First-principles data

MoTa3S8, 2D sheet
functional: PBEsol
remark: doubtful: the cell and its end members may not have kept one structure
energy of mixing from MoS2 and TaS2 as such sheets: 9.928 meV/atom

MoTaS4, 2D sheet
functional: PBEsol
remark: doubtful: the cell and its end members may not have kept one structure
energy of mixing from MoS2 and TaS2 as such sheets: 15.56 meV/atom